First-principles data

At the PBEsol+SOC level, HfTiLi2 [P4mm] (remark: doubtful: it includes the strain energy of another functional's geometry) shows a formation energy of 0.13 eV per atom.
According to HSE06, chalcopyrite MgSiP$_{2}$ (remark: doubtful: it includes the strain energy of another functional's geometry) has a formation energy of -0.49 eV per atom.
According to HSE06, VW2 [C2/m] has a formation energy of -0.10 eV per atom.
According to LDA, Mg$_{2}$SrBa$_{3}$As$_{4}$ [No. 8] has a formation energy of -1.19 eV per atom.
At the r2SCAN level, CuAu-type IrNb shows a formation energy of -0.59 eV per atom.
At the MS-B86bl level, LuSrBaAsO$_{6}$ [No. 216] shows a formation energy of -2.49 eV per atom.
According to r2SCAN, Sc$_{2}$Zn$_{3}$O$_{6}$ [No. 160] has a formation energy of -2.56 eV per atom.
At the r2SCAN level, GaAgZn$_{2}$Ba [No. 107] shows a formation energy of -0.28 eV per atom.
At the PET-OMAD-S (machine-learned potential) level, Mo$_{3}$V [No. 225] shows a formation energy of -0.10 eV per atom.
At the SCAN level, Sc$_{3}$GeO [No. 221] shows a formation energy of -1.63 eV per atom.
According to PBEsol, Ge$_{2}$SnTe$_{2}$S$_{2}$ [No. 8] has a formation energy of -0.18 eV per atom.
At the PET-OMat-S (machine-learned potential) level, SrPdAs [P63/mmc] shows a formation energy of -0.96 eV per atom.